Calculations on Hg$_{5}$ZnS$_{2}$Te$_{4}$ (P3m1) with PET-OMAD-S (machine-learned potential) yield a G$_{VRH}$ of 13.17 GPa, an isotropic Young's modulus in the Voigt–Reuss–Hill (VRH) scheme of 35.98 GPa, a single-crystal elastic constant C11 of 65.95 GPa, a single-crystal elastic constant C12 of 33.02 GPa, a single-crystal elastic constant C13 of 32.13 GPa and a single-crystal elastic constant C33 of 77.98 GPa.

Calculations on Li$_{3}$AgBr$_{3}$I (Cm) with PET-OMat-S (machine-learned potential) yield a G$_{VRH}$ of 5.99 GPa, an isotropic Young's modulus in the Voigt–Reuss–Hill (VRH) scheme of 16.28 GPa, a ν$_{VRH}$ of 0.360, a speed of sound (longitudinal, polycrystalline) of 2.759 km/s, an aggregate shear-wave velocity V$_{S}$ of 1.291 km/s and an elastic Debye temperature θ$_{D}$ of 141.4 K.

With SevenNet-0 (machine-learned potential), we obtain for SrCu$_{3}$Ag$_{2}$ (P6/mmm) a G$_{VRH}$ of 25.57 GPa, an isotropic Young's modulus in the Voigt–Reuss–Hill (VRH) scheme of 68.51 GPa, a single-crystal elastic constant C11 of 94.94 GPa, a single-crystal elastic constant C12 of 48.64 GPa, a single-crystal elastic constant C13 of 56.94 GPa and a single-crystal elastic constant C33 of 142.0 GPa.

Calculations on In3PSb2 (P3m1) with PET-OMat-S (machine-learned potential) yield a G$_{VRH}$ of 20.29 GPa, an isotropic Young's modulus in the Voigt–Reuss–Hill (VRH) scheme of 52.30 GPa, a single-crystal elastic constant C11 of 73.05 GPa, a single-crystal elastic constant C12 of 28.88 GPa, a single-crystal elastic constant C13 of 20.70 GPa and a single-crystal elastic constant C33 of 84.67 GPa.

Calculations on W$_{2}$NiAl$_{3}$ (R$\bar{3}$m) with PET-OMat-S (machine-learned potential) yield a G$_{VRH}$ of 109.3 GPa, an isotropic Young's modulus in the Voigt–Reuss–Hill (VRH) scheme of 271.5 GPa, a single-crystal elastic constant C11 of 301.5 GPa, a single-crystal elastic constant C12 of 81.69 GPa, a single-crystal elastic constant C13 of 106.6 GPa and a single-crystal elastic constant C33 of 409.8 GPa.

With PET-OMat-S (machine-learned potential), we obtain for Ba$_{4}$MgTe$_{5}$ (I4/mmm) a G$_{VRH}$ of 18.34 GPa, an isotropic Young's modulus in the Voigt–Reuss–Hill (VRH) scheme of 45.16 GPa, a single-crystal elastic constant C11 of 52.71 GPa, a single-crystal elastic constant C12 of 20.50 GPa, a single-crystal elastic constant C13 of 9.75 GPa and a single-crystal elastic constant C33 of 66.76 GPa.

With PET-OMAD-S (machine-learned potential), we obtain for silver carbonate (Ag$_{2}$CO$_{3}$) (P2$_{1}$/m) (external pressure of 4 GPa) a G$_{VRH}$ of 23.99 GPa, an isotropic Young's modulus in the Voigt–Reuss–Hill (VRH) scheme of 66.58 GPa, a ν$_{VRH}$ of 0.388, a speed of sound (longitudinal, polycrystalline) of 4.436 km/s, an aggregate shear-wave velocity V$_{S}$ of 1.901 km/s and an elastic Debye temperature θ$_{D}$ of 283.4 K.

With PET-OMAD-S+D3(BJ) (machine-learned potential), we obtain for GaAl$_{5}$N$_{6}$ (P31m) a G$_{VRH}$ of 113.5 GPa, an isotropic Young's modulus in the Voigt–Reuss–Hill (VRH) scheme of 286.1 GPa, a single-crystal elastic constant C11 of 366.8 GPa, a single-crystal elastic constant C12 of 138.6 GPa, a single-crystal elastic constant C13 of 101.5 GPa and a single-crystal elastic constant C33 of 374.9 GPa.